monoclinic Pb2YRuO6 (C2/m) was studied in DFT-r2SCAN, where its formation energy equals -1.87 eV/atom. Within DFT-PBEsol, Li2Au2SnSb (P-4m2) is found to have a formation energy of -0.44 eV/atom. Within DFT-r2SCAN, orthorhombic UNbO5 (Pbcm) is found to have a formation energy of -3.22 eV/atom. Within r²SCAN+rVV10, Sn3Te2Se (Pnma) is found to have a formation energy of -0.33 eV/atom.